Simulation summary

## half-Heusler ZrRuTe, temperature: 300
r2SCAN results
lattice contribution to the c-axis thermal conductivity at 300 K from Boltzmann transport theory at the r2SCAN level: 18.35 W m-1 K-1

## Cs2LuGaO4 (011) surface [P1]
r2SCAN results
surface formation energy: 0.72 J m⁻²